1. In2AlAsSe3 (Cm): r2SCAN+rVV10 energy to create one selenium vacancy on a crystal facet 1.01 eV
2. Cd2AuAlSe4 (I-42m): r2SCAN+rVV10 energy to create one selenium vacancy on a crystal facet 1.61 eV